Simulation summary

[r2SCAN+rVV10//rev-vdW-DF2] CH3NC(CH2)NCH2 on η2-CuAl(001) with mixed Al/Cu termination (cell axes ordered b < c < a) (remark: the same calculation in rev-vdW-DF2 missed its lab check): formation energy (against CH4(g), NH3(g) and H2(g)) = 4.14 eV
[HSE] hydrogen interstitial near the heterointerface of an amorphous Al2O3 film on amorphous Si3N4, 1.1 Å into the amorphous Si3N4 from interface 2, bonded to 1 O at charge +1, bonded to 1 Al + 1 Si at charge -1, Fermi level at the VBM of amorphous Si3N4, against H2 molecules (remark: one site in one model; not checked against measurements): formation energy (charge 0) = 1.53 eV, formation energy (charge -1) = 2.60 eV
[HISS] interstitial O near SiO2-covered polar faces of Al0.25Ga0.75N, 2.4 Å into the Al0.25Ga0.75N from interface 2, the N face, (000-1), of Al0.25Ga0.75N against SiO2, bonded to 2 Al + 2 Ga at charge +2, bonded to 2 Al + 1 Ga at charge -2, Fermi level at the VBM of Al0.25Ga0.75N, against O2 molecules (remark: one site in one model; includes a wider rearrangement of the stack; the defect moves or rebonds away from this site; not checked against measurements): formation energy (charge +2) = -3.53 eV
[r2SCAN+rVV10//rev-vdW-DF2] CH2CH2I on Cp-precovered Ir(111) (1.9 Cp/nm²), 1.61 nm² cell (remark: the same calculation in rev-vdW-DF2 missed its lab check on clean surfaces; the layer has a lower arrangement that the search missed): formation energy (against CH4(g), HI(g) and H2(g)) = 0.59 eV
[optB88-vdW//rev-vdW-DF2] HCOO* on Rh(111) at an acac precoverage of 1.9 nm⁻², 1.57 nm² cell, acac: acetylacetonate (remark: the same calculation in rev-vdW-DF2 missed its lab check on clean surfaces): formation energy (against H2O(g), CH4(g) and H2(g)) = 0.86 eV
[rev-vdW-DF2] HCO adsorbed on the Al-terminated NiAl(100) surface (remark: this method missed its lab check): formation energy (against CH4(g), H2O(g) and H2(g)) = -0.15 eV
[HSE06 (relaxed in HSE06)] oxygen vacancy in amorphous In–Al–Zn–O (In:Al:Zn = 3:1:2), mean over sites, Fermi level at the conduction band minimum, against ½O2 (remark: a learned potential made the glass; not checked against measurements; some of its traps are shallow in r2SCAN, and may ionise in a larger cell): formation energy (charge 0) = 3.58 eV
[rev-vdW-DF2] CH3N(CH)CH3 adsorbed on Al-terminated D023-ZrAl3(110) (remark: this method missed its lab check): formation energy (against CH4(g), NH3(g) and H2(g)) = 2.67 eV
[rev-vdW-DF2] NH2NH on the (10-15) surface of ruthenium precovered with 8.9 NH species per nm², 1.35 nm² cell (remark: this method missed its lab check on clean surfaces): formation energy (against NH3(g) and H2(g)) = 1.21 eV, change in adsorption energy from the clean surface (positive if weaker) = 1.27 eV
[HSE] O-vacancy defect near the interface of an amorphous ZrO2 film on amorphous SiO2, 5.6 Å into the amorphous SiO2 from interface 2, at a site bonded to 2 Si, Fermi level at the VBM of amorphous ZrO2, against O2 molecules (remark: one site in one model; includes a wider rearrangement of the stack; not converged with the cell's size; not checked against measurements): formation energy (charge +2) = -0.36 eV
[RPBE//rev-vdW-DF2] SiH3SiH2 adsorbed on Si-terminated tetragonal MoSi2(112) precovered with 3.6 (Cp) per nm², 1.65 nm² cell (remark: the same calculation in rev-vdW-DF2 missed its lab check on clean surfaces; the search may have missed a lower arrangement of the layer): formation energy (against SiH4(g) and H2(g)) = 1.28 eV
[HSE] oxygen vacancy near the interface between Al2O3 and In-terminated InAs(001), 0.2 Å into the InAs from interface 2, the lower cation-terminated (001) face of InAs against Al2O3, at a site bonded to 1 Al + 2 In, Fermi level at the VBM of InAs, against O2 molecules (remark: one site in one model; includes a wider rearrangement of the stack; not converged with the cell's size; an unsure charge correction; not checked against measurements): formation energy (charge +2) = 0.04 eV
[HISS] interstitial H near the interface of HfO2 on GaAs(110), 0.2 Å into the GaAs from interface 2, the lower (110) face of GaAs against HfO2, bonded to 1 O at charge +1, bonded to 2 Hf at charge -1, Fermi level at the VBM of GaAs, against H2 molecules (remark: one site in one model; not checked against measurements): formation energy (charge +1) = -0.14 eV, formation energy (charge 0) = 1.57 eV
[HISS] V_O near the orthorhombic HfO2(100)/amorphous SiO2 interface, 4.5 Å into the orthorhombic HfO2 from interface 2, at a site bonded to 3 Hf, Fermi level at the VBM of orthorhombic HfO2, against O2 molecules (remark: one site in one model; not checked against measurements): formation energy (charge +2) = -1.80 eV, formation energy (charge +1) = 2.34 eV, formation energy (charge 0) = 7.05 eV, formation energy (charge -1) = 13.15 eV, formation energy (charge -2) = 19.29 eV
[optB88-vdW//rev-vdW-DF2] CHCHCHCHC on the mixed aluminum/ruthenium-terminated RuAl (110) surface (remark: the same calculation in rev-vdW-DF2 missed its lab check): formation energy (against CH4(g) and H2(g)) = 4.67 eV
[HSE] interstitial H near the Al2SiO5/GaN(0001) interface, 2.5 Å into the amorphous Al2SiO5 from interface 1, the Ga face, (0001), of GaN against Al2SiO5, bonded to 1 O at charge +1, bonded to 1 Al + 1 Si at charge -1, Fermi level at the VBM of GaN, against H2 molecules (remark: one site in one model; not checked against measurements): formation energy (charge +1) = -2.65 eV, formation energy (charge 0) = 2.64 eV
[HSE06 (relaxed in HSE06)] N on O's site in amorphous In-Ga-Zn oxide (In:Ga:Zn = 1:2:1), at an O site originally bonded to Ga at 1.82 Å, Ga at 1.87 Å, In at 2.08 Å, Fermi level at the conduction band minimum, against ½N2 and ½O2 (remark: a learned potential made the glass; not checked against measurements, and a related check on crystals missed; one site in one model; includes a lasting rearrangement of the glass): formation energy (charge +1) = 5.92 eV
[r²SCAN] As at the Al site near the cation-terminated In0.5Ga0.5As(001) interface with Al2O3 on top, 1.5 Å into the amorphous Al2O3 from interface 1, the upper cation-terminated (001) face of In0.5Ga0.5As against Al2O3, at a site bonded to 4 O, Fermi level at the VBM of In0.5Ga0.5As, against grey As and fcc Al (remark: one site in one model; not converged with the cell's size; not checked against measurements): formation energy (charge -1) = 5.38 eV
[HSE] Si_Hf point defect close to the interface of amorphous HfO2 on amorphous In3GaZn2O8, 2.5 Å into the amorphous HfO2 from interface 1, at a site bonded to 8 O, Fermi level at the VBM of amorphous In3GaZn2O8, against Si and hcp Hf (remark: one site in one model; not converged with the cell's size; a hybrid's energy for a metal is a doubtful reference; not checked against measurements): formation energy (charge +4) = 0.67 eV, formation energy (charge +3) = 1.05 eV, formation energy (charge 0) = 3.38 eV
[HISS] an interstitial O2 molecule in amorphous In-Ga-Zn oxide (In:Ga:Zn = 4:2:3), at a site beside a void where it rests at charge 0 as a triplet O2 molecule, with O bonded to Zn at 2.32 Å, Zn at 2.37 Å, and O bonded to Zn at 2.23 Å, Fermi level at the conduction band minimum, against O2 gas (remark: a learned potential made the glass; not checked against measurements, and a related check on crystals missed; without dispersion; one site in one model): formation energy (charge -2) = -0.44 eV
[RPBE//rev-vdW-DF2] Hf(CH3) on the mixed hafnium/nitrogen-terminated HfN (100) surface (remark: the same calculation in rev-vdW-DF2 missed its lab check): formation energy (against Hf(s), CH4(g) and H2(g)) = 2.15 eV
[HISS] interstitial Ge near the interface of HfO2/SiO2 on Si0.75Ge0.25(001) strained to Si, 7.0 Å into the Si0.75Ge0.25 from interface 4, the lower (001) face of Si0.75Ge0.25 against SiO2, bonded to 2 Ge + 4 Si at charge +2, bonded to 3 Si at charge -2, Fermi level at the VBM of Si0.75Ge0.25, against Ge (remark: one site in one model; not checked against measurements): formation energy (charge +2) = 3.43 eV, formation energy (charge +1) = 4.07 eV, formation energy (charge 0) = 4.29 eV, formation energy (charge -1) = 5.46 eV
[optB88-vdW//rev-vdW-DF2] SiH3SiHSiH3/Si-terminated Mo3Si(110) with an I precoverage of 5.9 nm⁻², 1.35 nm² cell (remark: the same calculation in rev-vdW-DF2 missed its lab check on clean surfaces; an adsorbate has partly split): formation energy (against SiH4(g) and H2(g)) = 0.69 eV, change in adsorption energy from the clean surface (positive if weaker) = 2.52 eV
[r2SCAN+rVV10//rev-vdW-DF2] SiHCl2 on NiSi(111) with mixed Ni/Si termination and a dmap precoverage of 1.9 per nm², 1.54 nm² cell, dmap: 1-dimethylamino-2-propoxide (remark: the same calculation in rev-vdW-DF2 missed its lab check on clean surfaces; the layer has a lower arrangement that the search missed): formation energy (against HCl(g), SiH4(g) and H2(g)) = -2.95 eV